Computed values

Compound  Symmetry  Case  Theory  Remark  Result
Ba2Zn3Ga4Sn  P-4m2  -  r2SCAN  -  universal elastic anisotropy index 0.10
ZnInGaO₄  R3m  Nb-for-Zn substitution (Nb_Zn), under the most favorable growth conditions for the defect  r2SCAN with HSE06 band edges  further charges may be stable  E_f(q = +3, EF = E_VBM) -7.14 eV; E_f(q = +2, EF = E_VBM) -4.56 eV
AgBiCr2O8  I-4  Gd on Bi's site, in equilibrium with the phases into which the crystal would decompose  r2SCAN with HSE06 band edges  further charges may be stable; By its imaginary polar vibration the perfect crystal would distort at 0 K, and these numbers are for the undistorted form  formation energy with the Fermi level at midgap 0.09 eV
CaYCuSeS₂  Cmcm  -  GW (G0W0@r2SCAN)  -  computed min. direct gap 2.59 eV; spectral weight of the quasiparticle peak at the VBM 0.74; QP renormalization factor Z_CBM 0.79; computed E_gap with SO coupling 2.51 eV; computed smallest same-k valence-to-conduction gap with SOC 2.57 eV